Calculated properties

| formula | symmetry | method | net spin moment [Bohr magnetons per atom] |
|---|---|---|---|
| intermetallic YNi3ZnAl | P-62m, #189 | r²SCAN | 0.0 |
| GeO4Sn | I4_1md, #109 | r²SCAN | 0.0 |
| TaRuSi | Ima2 | r²SCAN | 0.0 |
| CKO3Rb | P2_1/c, #14 | HSE06 | 0.0 |
| gallium aluminum nitride (GaAlN2) | P3m1, #156 | HSE06 | 0.0 |
| zirconium molybdenum oxide (ZrMoO4) | P-1, #2 | r²SCAN | 0.0 |
| intermetallic Pd9GaSn2 | I4mm, #107 | MS2 | 0.0 |
| Mo11O48SeZn12 | C2, #5 | r2SCANh | 0.0 |